Compound & Symmetry & System & Functional & Volume [Å³/atom] \\
\hline
InGaAl2O6 & Cm & -3% uniaxial strain along [100] & SevenNet-0 (machine-learned potential) & 10.8 \\
rhombohedral Co3Fe3O8 & R-3m & - & SevenNet-0 (machine-learned potential) & 10.9 \\